Simulation summary

compound, case, theory, remark, result
dimerized Si(100) (2×1) with a single F chemisorbed on every dimer atom, "one impact of a neutral 35 eV Ar atom, incidence 0° from the normal, target 0.1 Å from the outermost atom, F, straight path 0.11 Å from F elevated 1.5 Å above the top and 0.60 Å from Si at the top, T_slab = 0 K, depth counted down from the host's highest atom, negative above", r2SCAN molecular dynamics, "one trajectory, not a mean", ΔE_pot at 1 fs -0.01 eV; ΔE_pot at 6 fs 0.14 eV; ΔE_pot at 11 fs 2.10 eV; ΔE_pot at 16.6 fs 12.31 eV; ΔE_pot at 19.4 fs 15.97 eV; ΔE_pot at 32.2 fs 4.43 eV
fluorinated m-HfO2 (001) bearing 7.6 bridge-bonded F per nm², "recoil ejection of HfF2 from the surface, single trajectory, E_recoil = 15.49 eV, HfF2 with its bridging ligands kicked collectively along the outward normal, 4 Hf–O + 2 F–Hf bonds to the surface, Hf depth 1.13 Å below the top atom, cell area 1.06 nm², 0 K", r2SCAN molecular dynamics, "may be off, as the trajectory didn't conserve energy well", ΔE_pot at 171.31 fs 10.55 eV; ΔE_pot at 219.21 fs 11.07 eV; ΔE_pot at 284.89 fs 10.72 eV
"α-quartz SiO2(0001), initially bare and closed by siloxane bridges, with 0.7 HCl per nm² added", "recoil ejection of Cl from the surface, 6.191 eV Cl recoil perpendicular to and away from the surface, outermost site, 1 Cl–Si surface bond, cell area 1.44 nm², 0 K, one run", r2SCAN molecular dynamics, -, ΔE_pot at 10.3 fs 1.44 eV; ΔE_pot at 20.8 fs 2.92 eV; ΔE_pot at 34.3 fs 4.07 eV; ΔE_pot at 52.3 fs 4.69 eV; ΔE_pot at 76.3 fs 5.17 eV; ΔE_pot at 104.8 fs 5.48 eV